Computed values

DD-RSH-CAM run on alpha-aluminum trifluoride, Mo substitutional on Al (Mo_Al) finished: distance between Mo and its nearest neighbor F in the +3 charge state = 1.77 angstrom, off-center distance of the Mo dopant, charge state +3 = 0.00 angstrom, distance between Mo and its nearest neighbor F in the +2 charge state = 1.79 angstrom, off-center distance of the Mo dopant, charge state +2 = 0.01 angstrom, distance between Mo and its nearest neighbor F in the +1 charge state = 1.91 angstrom, off-center distance of the Mo dopant, charge state +1 = 0.00 angstrom